crystal, system, method, remark, -1/-2 trap level above the valence band edge of 4H-SiC [eV]
O vacancy with added NH near the interface of nitrided SiO2 on the polar faces of 4H-SiC, "nitrided SiO2/4H-SiC(0001) Si-face interface 1, 0.9 Å into the amorphous SiO2", DFT-r2SCAN, one site in one model; a metastable level in HSE06; the passivant doesn't stay bonded at the defect; the same calculation in HSE06 missed its lab check, 2.08